Simulation summary

Compound & Case & Functional & Remark & Result \\
\hline
aqueous cleavage of the Ge-Ge bond of GeH2(GeH3)-GeH3 (a cluster model of germanium) by HF with HCl & microsolvated by 3 additional H2O, c(preassociated etchant) = 1 mol/L, direct path without an adduct & LC-ωPBE-D3(BJ)/SMD//B3LYP-D4 & this method missed its lab check; the change with temperature is unreliable; ωB97M-V's barriers for Ge and SiGe are far above those from measured etch rates & log10 of the Eyring rate per bond in s⁻¹ (80 °C, 1 mol/L of preassociated etchant) -13.9 \\
hydrolysis of the Ga–N bond in the GaN cluster model Ga(OH)$_{2}$(H$_{2}$O)-NH$_{2}$ by H2O in aqueous solution & neat H₂O, hydrolytic route, 3 added explicit H₂O & ωB97M-V/C-PCM//B3LYP-D4 & this method missed its lab check; the change with temperature is unreliable; the metal has fewer neighbors than in many solids, so may react far more easily than its film; the metal may hold too few waters; ωB97M-V's barriers on metals are below measured ones & log10 of the Eyring rate per bond in s⁻¹ (80 °C, in pure water) 5.7; log10 of the Eyring rate per bond in s⁻¹ (160 °C, in pure water) 5.5 \\
the aqueous cleavage of the B-O bond of B(OH)2-OSi(OH)3 (a cluster model of borosilicate glass) by water & 3 further explicit waters, in pure water, associative path & DLPNO-CCSD(T)/CBS//B3LYP-D4 plus ωB97M-V/SMD solvation & this method missed its lab check; the change with temperature is unreliable & log10 of the Eyring rate per bond in s⁻¹ (80 °C, in pure water) 1.8; log10 of the Eyring rate per bond in s⁻¹ (160 °C, in pure water) 2.1 \\
the aqueous cleavage of the Y-O bond of Y(OH)2(H2O)-OSi(OH)3 (a cluster model of a silicate of Y) by HCl & 3 further explicit waters, etchant at 1 mol/L, its parts already together, a path on which the metal first binds the new group & r2SCAN-D4/SMD//B3LYP-D4 & this method missed its lab check; the change with temperature is unreliable; the metal has fewer neighbors than in many solids, so may react far more easily than its film; the metal may hold too few waters; ωB97M-V's barriers on metals are below measured ones; forms with a further bridge, which can be much lower, were left out & log10 of the Eyring rate per bond in s⁻¹ (80 °C, 1 mol/L of preassociated etchant) 7.8 \\
aqueous In–As oxidation reaction between H$_{2}$O$_{2}$ and the InCl$_{2}$(H$_{2}$O)–AsH$_{2}$ molecular cluster model of InAs & extra explicit H2O: 3, etchant: 1 mol/L, reaction type: multistep oxidation & ωB97M-V/C-PCM//B3LYP-D4 & this method missed its lab check; the change with temperature is unreliable; B3LYP-D4 and ωB97M-V disagree, so the saddle may be misplaced; probably too high, as this functional overestimates saddles with a long O-O bond; the metal has fewer neighbors than in many solids, so may react far more easily than its film; the metal may hold too few waters; ωB97M-V's barriers on metals are below measured ones & log10 of the Eyring rate per bond in s⁻¹ (80 °C, 1 mol/L of etchant) -5.7 \\
aqueous-phase silicon–nitrogen bond hydrolysis assisted by H$_{3}$PO$_{4}$ in silicon nitride modeled as the Si(NH$_{2}$)$_{3}$-N(SiH$_{3}$)$_{2}$ cluster & associative pathway, 3 additional explicit waters, etchant concentration 1 mol/L & LC-ωPBE-D3(BJ)/SMD//B3LYP-D4 & this method missed its lab check; the change with temperature is unreliable; probably overstates the barrier, as another protonated group would leave first; ωB97M-V's Si-N barriers are far below those from measured etch rates & log10 of the Eyring rate per bond in s⁻¹ (80 °C, 1 mol/L of etchant) -1.6; log10 of the Eyring rate per bond in s⁻¹ (160 °C, 1 mol/L of etchant) 1.2 \\
hydrolytic splitting of the BF$_{2}$-OSi(OH)$_{3}$ cluster (borosilicate glass model) at its B-O linkage by H$_{3}$O⁺ in acidic aqueous solution & associative pathway, 3 additional explicit waters, etchant concentration 1 mol/L & r2SCAN-D4/SMD//B3LYP-D4 & this method missed its lab check; the change with temperature is unreliable; rough, as its top isn't a saddle; a lower path may exist; probably too high, as the hydronium must stay beside the bond & log10 of the Eyring rate per bond in s⁻¹ (80 °C, 1 mol/L of etchant) 5.1; log10 of the Eyring rate per bond in s⁻¹ (160 °C, 1 mol/L of etchant) 4.7 \\
OH⁻-induced aluminum–nitrogen bond scission in [Al(OH)$_{3}$–NH$_{2}$]⁻(aq) (a molecular model of AlN under basic conditions) & 3 additional explicit water molecules, 1 M etchant, hydrolysis & PBE0-D3(BJ)/SMD//B3LYP-D4 & this method missed its lab check; the change with temperature is unreliable; continuum solvation is poor at so high a charge; the metal has fewer neighbors than in many solids, so may react far more easily than its film; the metal may hold too few waters; ωB97M-V's barriers on metals are below measured ones & log10 of the Eyring rate per bond in s⁻¹ (80 °C, 1 mol/L of etchant) 11.0 \\
Si–Cl bond cleavage in SiH$_{3}$-Cl by OH⁻ in aqueous solution & direct mechanism with no adduct intermediate, 3 additional explicit waters, etchant concentration 1 mol/L & PBE0-D3(BJ)/SMD//B3LYP-D4 & this method missed its lab check; the change with temperature is unreliable; rough, as its top isn't a saddle & log10 of the Eyring rate per bond in s⁻¹ (80 °C, 1 mol/L of etchant) 6.9 \\
hydrolysis of the Ga–P bond in the GaP cluster model Ga(OH)$_{2}$(H$_{2}$O)-PH$_{2}$ by H2O in aqueous solution & no further explicit waters, etchant at 1 mol/L, hydrolysis & DLPNO-CCSD(T)/CBS//B3LYP-D4 plus ωB97M-V/SMD solvation & this method missed its lab check; the change with temperature is unreliable; the metal has fewer neighbors than in many solids, so may react far more easily than its film; the metal may hold too few waters; ωB97M-V's barriers on metals are below measured ones & log10 of the Eyring rate per bond in s⁻¹ (80 °C, in pure water) -1.7; log10 of the Eyring rate per bond in s⁻¹ (160 °C, in pure water) 0.1 \\
aqueous cleavage of the Sn-O bond of Sn(OH)3-OIn(OH)2(H2O) (a cluster model of an oxide of In, Ga, Zn or Sn, such as IGZO or ITO) by HF2⁻ & 1 M etchant, 3 more waters treated explicitly, bond from the metal to the incoming group forms first & PBE0-D3(BJ)/SMD//B3LYP-D4 & this method missed its lab check; the change with temperature is unreliable; the metal has fewer neighbors than in many solids, so may react far more easily than its film; the metal may hold too few waters; ωB97M-V's barriers on metals are below measured ones; forms with a further bridge, which can be much lower, were left out & log10 of the Eyring rate per bond in s⁻¹ (80 °C, 1 mol/L of etchant) 5.0 \\
aqueous SiH$_{3}$-Cl + F⁻ reaction (Si–Cl scission) & associative pathway, 3 additional explicit waters, etchant concentration 1 mol/L & DLPNO-CCSD(T)/CBS//B3LYP-D4 plus ωB97M-V/SMD solvation & this method missed its lab check; the change with temperature is unreliable; rough, as its top isn't a saddle & log10 of the Eyring rate per bond in s⁻¹ (80 °C, 1 mol/L of etchant) 7.1 \\
acidic Ge–N hydrolysis of Ge(OH)$_{3}$-NH$_{2}$ (oxidized Ge nitride surface cluster) with H$_{3}$O⁺(aq) & associative pathway, 3 additional explicit waters, etchant concentration 1 mol/L & ωB97M-V/C-PCM//B3LYP-D4 & this method missed its lab check; the change with temperature is unreliable & log10 of the Eyring rate per bond in s⁻¹ (80 °C, 1 mol/L of etchant) 5.7; log10 of the Eyring rate per bond in s⁻¹ (160 °C, 1 mol/L of etchant) 6.9 \\
aqueous-phase water attack that cleaves the Si-O bond of a low-k carbon-doped oxide model (the Si(CH$_{3}$)(OH)$_{2}$-OSiH$_{3}$ cluster) & associative reaction in pure water with 3 more waters included explicitly & DLPNO-CCSD(T)/CBS//B3LYP-D4 plus ωB97M-V/SMD solvation & this method missed its lab check; the change with temperature is unreliable & log10 of the Eyring rate per bond in s⁻¹ (80 °C, in pure water) -6.1; log10 of the Eyring rate per bond in s⁻¹ (160 °C, in pure water) -4.4 \\
aqueous cleavage of the Si-H bond of Si(SiH3)(NH2)(OH)-H (a cluster model of silicon with nitrogen) by HF & associative pathway, 3 additional explicit waters, etchant concentration 1 mol/L & LC-ωPBE-D3(BJ)/SMD//B3LYP-D4 & this method missed its lab check; the change with temperature is unreliable; probably overstates the barrier, as another protonated group would leave first & log10 of the Eyring rate per bond in s⁻¹ (80 °C, 1 mol/L of etchant) -1.6 \\
the aqueous cleavage of the Si-N bond of Si(OH)3-NH2 (a cluster model of silicon nitride) by H2SO4 & 3 further explicit waters, etchant at 1 mol/L, its parts already together, associative path & PBE0-D3(BJ)/SMD//B3LYP-D4 & this method missed its lab check; the change with temperature is unreliable; ωB97M-V's Si-N barriers are far below those from measured etch rates & log10 of the Eyring rate per bond in s⁻¹ (80 °C, 1 mol/L of preassociated etchant) 8.7; log10 of the Eyring rate per bond in s⁻¹ (160 °C, 1 mol/L of preassociated etchant) 9.8 \\
acid-mediated hydrolysis of the silicon–chlorine bond by aqueous H$_{3}$O⁺ on a halogen-etched silicon surface modeled as a SiH(SiH$_{3}$)$_{2}$–Cl cluster & direct mechanism with no adduct intermediate, 3 additional explicit waters, etchant concentration 1 mol/L & DLPNO-CCSD(T)/CBS//B3LYP-D4 plus ωB97M-V/SMD solvation & this method missed its lab check; the change with temperature is unreliable; probably too high, as the hydronium must stay beside the bond & log10 of the Eyring rate per bond in s⁻¹ (80 °C, 1 mol/L of etchant) -5.5; log10 of the Eyring rate per bond in s⁻¹ (160 °C, 1 mol/L of etchant) -4.0 \\
hydrolysis of the Si–N bond in the silicon nitride cluster model Si(OH)$_{3}$-NH$_{2}$ by water in aqueous solution & 1 further explicit water, in pure water, associative path & DLPNO-CCSD(T)/CBS//B3LYP-D4 plus ωB97M-V/SMD solvation & this method missed its lab check; the change with temperature is unreliable; ωB97M-V's Si-N barriers are far below those from measured etch rates & log10 of the Eyring rate per bond in s⁻¹ (80 °C, in pure water) 0.2; log10 of the Eyring rate per bond in s⁻¹ (160 °C, in pure water) 1.0 \\
H$_{3}$PO$_{4}$-assisted hydrolysis of the Si–Si bond in the silicon cluster model SiH$_{2}$(SiH$_{3}$)-SiH$_{3}$ in aqueous solution & direct mechanism with no adduct intermediate, 3 additional explicit waters, etchant concentration 1 mol/L & ωB97M-V/C-PCM//B3LYP-D4 & this method missed its lab check; the change with temperature is unreliable & log10 of the Eyring rate per bond in s⁻¹ (80 °C, 1 mol/L of etchant) -11.0; log10 of the Eyring rate per bond in s⁻¹ (160 °C, 1 mol/L of etchant) -8.3 \\
the aqueous cleavage of the Si-N bond of Si(NHSiH3)(OH)2-NHSiH3 (a cluster model of silicon nitride) by HF2⁻ & 3 further explicit waters, etchant at 1 mol/L, associative path & ωB97M-V/C-PCM//B3LYP-D4 & this method missed its lab check; the change with temperature is unreliable; ωB97M-V's Si-N barriers are far below those from measured etch rates & log10 of the Eyring rate per bond in s⁻¹ (80 °C, 1 mol/L of etchant) 1.9 \\
the aqueous cleavage of the Si-N bond of Si(NH2)3-N(SiH3)2 (a cluster model of silicon nitride) by water (helped by F⁻) & 3 further explicit waters, etchant at 1 mol/L, associative path & r2SCAN-D4/SMD//B3LYP-D4 & this method missed its lab check; the change with temperature is unreliable; ωB97M-V's Si-N barriers are far below those from measured etch rates & log10 of the Eyring rate per bond in s⁻¹ (80 °C, 1 mol/L of etchant) -0.1 \\
the aqueous cleavage of the Ge-H bond of Ge(GeH3)2F-H (a cluster model of germanium) by OH⁻ & 3 further explicit waters, etchant at 1 mol/L, associative path & LC-ωPBE-D3(BJ)/SMD//B3LYP-D4 & this method missed its lab check; the change with temperature is unreliable; rough, as its top isn't a saddle; ωB97M-V's barriers for Ge and SiGe are far above those from measured etch rates & log10 of the Eyring rate per bond in s⁻¹ (80 °C, 1 mol/L of etchant) -4.0 \\
the aqueous cleavage of the Si-O bond of Si(OH)3-OSiF3 (a cluster model of SiO2) by HF & 3 further explicit waters, etchant at 1 mol/L, associative path & r2SCAN-D4/SMD//B3LYP-D4 & this method missed its lab check; the change with temperature is unreliable & log10 of the Eyring rate per bond in s⁻¹ (80 °C, 1 mol/L of etchant) 6.0 \\
aqueous cleavage of the Si-O bond of Si(OH)3-OPO(OH)2 (a cluster model of phosphosilicate glass) by HF with H3O⁺ & microsolvated by 3 additional H2O, c(preassociated etchant) = 1 mol/L, associative path & r2SCAN-D4/SMD//B3LYP-D4 & this method missed its lab check; the change with temperature is unreliable & log10 of the Eyring rate per bond in s⁻¹ (80 °C, 1 mol/L of preassociated etchant) 7.4 \\
aqueous cleavage of the Si-C bond of Si(OH)3-CH2OH (a cluster model of a low-k film, as made or after a plasma) by HF & associative pathway, 3 additional explicit waters, etchant concentration 1 mol/L & PBE0-D3(BJ)/SMD//B3LYP-D4 & this method missed its lab check; the change with temperature is unreliable & log10 of the Eyring rate per bond in s⁻¹ (80 °C, 1 mol/L of etchant) -10.5 \\
aqueous-phase scission of the Si-O linkage by F⁻ in the Si(CH$_{3}$)$_{2}$(OH)-OH cluster representing a low-κ organosilicate dielectric & associative pathway, 3 additional explicit waters, etchant concentration 1 mol/L & LC-ωPBE-D3(BJ)/SMD//B3LYP-D4 & this method missed its lab check; the change with temperature is unreliable & log10 of the Eyring rate per bond in s⁻¹ (80 °C, 1 mol/L of etchant) -4.5 \\
splitting of the silicon model compound SiH(OH)$_{2}$-SiH$_{3}$ at the Si-Si bond by the F⁻ anion in water & associative pathway, 3 additional explicit waters, etchant concentration 1 mol/L & r2SCAN-D4/SMD//B3LYP-D4 & this method missed its lab check; the change with temperature is unreliable & log10 of the Eyring rate per bond in s⁻¹ (80 °C, 1 mol/L of etchant) 4.9 \\
the aqueous cleavage of the Si-O bond of Si(OSiH3)F2-OSiH3 (a cluster model of SiO2) by water (helped by F⁻) & 3 further explicit waters, etchant at 1 mol/L, associative path & ωB97M-V/C-PCM//B3LYP-D4 & this method missed its lab check; the change with temperature is unreliable & log10 of the Eyring rate per bond in s⁻¹ (80 °C, 1 mol/L of etchant) 5.0 \\
breaking of the Ge-Si bond in a cluster model of SiGe, Ge(SiH$_{3}$)(OH)$_{2}$-SiH$_{3}$, on reaction with F⁻ in the aqueous phase & associative pathway, 3 additional explicit waters, etchant concentration 1 mol/L & DLPNO-CCSD(T)/CBS//B3LYP-D4 plus ωB97M-V/SMD solvation & this method missed its lab check; the change with temperature is unreliable; ωB97M-V's barriers for Ge and SiGe are far above those from measured etch rates & log10 of the Eyring rate per bond in s⁻¹ (80 °C, 1 mol/L of etchant) -8.7 \\
the aqueous cleavage of the Si-O bond of Si(CH3)(OH)2-OSiH3 (a cluster model of a low-k organosilicate) by H2F3⁻ & 3 further explicit waters, etchant at 1 mol/L, associative path & LC-ωPBE-D3(BJ)/SMD//B3LYP-D4 & this method missed its lab check; the change with temperature is unreliable & log10 of the Eyring rate per bond in s⁻¹ (80 °C, 1 mol/L of etchant) 2.3 \\
aqueous Ge–Si oxidation reaction between H$_{2}$O$_{2}$ and the Ge(SiH$_{3}$)$_{3}$–SiH$_{3}$ molecular cluster model of SiGe & concerted oxidation with 3 additional explicit waters, etchant concentration 1 mol L⁻¹ & LC-ωPBE-D3(BJ)/SMD//B3LYP-D4 & this method missed its lab check; the change with temperature is unreliable; ωB97M-V's barriers for Ge and SiGe are far above those from measured etch rates & log10 of the Eyring rate per bond in s⁻¹ (80 °C, 1 mol/L of etchant) -9.5 \\
aqueous SiH$_{2}$(SiH$_{3}$)-H + H2O reaction (Si-H cleavage, Si cluster model) & model with 3 extra explicit waters, reacting directly in pure water without forming an adduct & ωB97M-V/C-PCM//B3LYP-D4 & this method missed its lab check; the change with temperature is unreliable & log10 of the Eyring rate per bond in s⁻¹ (80 °C, in pure water) -9.1; log10 of the Eyring rate per bond in s⁻¹ (160 °C, in pure water) -6.6 \\